First-principles data

Lu$_{2}$GeI$_{2}$ [R$\bar{3}$m]
functional: r²SCAN+D4
interlayer slip barrier per unit area: 0.84 meV/Å^2
interlayer sliding barrier (at the harder gap if there are two): 0.84 meV/Å^2

Si$_{6}$Sb$_{3}$As [Pm]
functional: r²SCAN+D3
interlayer slip barrier per unit area: 3.12 meV/Å^2
interlayer sliding barrier (at the harder gap if there are two): 3.12 meV/Å^2

Ge3Te4 [R-3m]
functional: r²SCAN+rVV10
interlayer slip barrier per unit area: 1.64 meV/Å^2
interlayer sliding barrier (at the harder gap if there are two): 1.64 meV/Å^2

3R-TaS$_{2}$
functional: optB86b-vdW
interlayer slip barrier per unit area: 1.50 meV/Å^2
interlayer sliding barrier (at the harder gap if there are two): 1.50 meV/Å^2